Simulation summary

When a (11-20)-oriented MoSiC2 surface (#156) (film thickness 6.2 Å) is calculated with r2SCAN meta-GGA, the work function Φ is 4.60 eV.
We ran DFT (PBEsol) on a thin film exposing the (111) face of NiAs2 (nickel diarsenide) (approx. thickness 10 Å, Bi instead of the outermost As) and found that its work function Φ is 4.01 eV.
When the (010) surface of CoPt2Al2 (Imm2) (3.7 Å film) is calculated with DFT (PBE), the work function Φ is 4.56 eV.
We ran DFT (PBE) on an ultrathin sheet of IrAsI (remark: doubtful) and found that its work function Φ is 4.69 eV.